## La-Hf-O-N glass (cation ratio La:Hf = 54:46, N/(N+O) = 0.15)
r2SCAN+rVV10 results
remark: a learned potential made the glass
specific mass: 7.68 g/cm³

## La-Zr-Al-Hf-O-N glass (cation ratio La:Zr:Al:Hf = 38:25:19:18, N/(N+O) = 0.34)
r2SCAN+rVV10 results
remark: a learned potential made the glass
gravimetric density: 6.068 g/cm³
elastic modulus: 94.097 GPa
average cation coordination number: 5.531
average bond distance: 2.249 Å
ΔE_form: -2.871 eV atom⁻¹

## amorphous Ge15Se65Te20
r2SCAN+rVV10 results
remark: a learned potential made the glass
gravimetric density: 4.608 g/cm³
elastic modulus: 15.495 GPa
mean coordination number: 2.333
average bond distance: 2.459 Å
ΔE_form: -0.039 eV atom⁻¹

## amorphous Si93Zr7 oxynitride with 87% N
r2SCAN+rVV10 results
remark: a learned potential made the glass
specific mass: 3.18 g/cm³

## ZnInAlOx glass (Zn:In:Al = 51:31:18)
r2SCAN+rVV10 results
remark: a learned potential made the glass
gravimetric density: 5.597 g/cm³
elastic modulus: 102.119 GPa
average cation coordination number: 4.619
average bond distance: 2.015 Å
ΔE_form: -1.946 eV atom⁻¹

## TiTaOx glass (Ti:Ta = 59:41)
r2SCAN+rVV10 results
remark: a learned potential made the glass
gravimetric density: 5.683 g/cm³
elastic modulus: 100.119 GPa
average cation coordination number: 5.593
average bond distance: 1.945 Å
ΔE_form: -3.162 eV atom⁻¹

## TaHfBaOx glass (Ta:Hf:Ba = 63:27:10)
r2SCAN+rVV10 results
remark: a learned potential made the glass
gravimetric density: 7.844 g/cm³
elastic modulus: 96.075 GPa
average cation coordination number: 6.242
average bond distance: 2.143 Å
ΔE_form: -3.254 eV atom⁻¹

## Al-Hf-O-N glass (cation ratio Al:Hf = 50:50, N/(N+O) = 0.14)
r2SCAN+rVV10 results
remark: a learned potential made the glass
gravimetric density: 7.039 g/cm³
elastic modulus: 168.787 GPa
average cation coordination number: 5.444
average bond distance: 1.996 Å
ΔE_form: -3.188 eV atom⁻¹

## indium tin oxide glass (In₀.₅₉Sn₀.₄₁O₁.₇₀₅)
r2SCAN+rVV10 results
remark: a learned potential made the glass
specific mass: 6.75 g/cm³

## LaSrZrTiOx glass (La:Sr:Zr:Ti = 56:19:17:8)
r2SCAN+rVV10 results
remark: a learned potential made the glass
specific mass: 5.64 g/cm³

## TaAlLaOx glass (Ta:Al:La = 63:24:13)
r2SCAN+rVV10 results
remark: a learned potential made the glass
gravimetric density: 6.719 g/cm³
elastic modulus: 93.516 GPa
average cation coordination number: 5.589
average bond distance: 2.035 Å
ΔE_form: -3.166 eV atom⁻¹

## SiMgScOx glass (Si:Mg:Sc = 53:30:17)
a learned potential results
specific mass: 2.726 g/cm³
total atom concentration: 77.125 atoms/nm³
average cation coordination number: 4.534

## In–Ge–As–Te glass (16 at.% In, 6 at.% Ge, 24 at.% As and 54 at.% Te)
r2SCAN+rVV10 results
remark: a learned potential made the glass
gravimetric density: 5.470 g/cm³
elastic modulus: 23.774 GPa
mean coordination number: 2.930
average bond distance: 2.730 Å
ΔE_form: -0.069 eV atom⁻¹

## amorphous Hf45Al33La22 oxide
r2SCAN+rVV10 results
remark: a learned potential made the glass
gravimetric density: 6.984 g/cm³
elastic modulus: 127.786 GPa
average cation coordination number: 5.899
average bond distance: 2.138 Å
ΔE_form: -3.596 eV atom⁻¹

## glassy Co–Ta–B (72 at.% Co, 16 at.% Ta and 12 at.% B)
DFT-r2SCAN results
remark: a learned potential made the glass
specific mass: 10.7 g/cm³

## glassy Fe–Ni–B (59 at.% Fe, 17 at.% Ni and 24 at.% B)
DFT-r2SCAN results
remark: a learned potential made the glass
specific mass: 7.48 g/cm³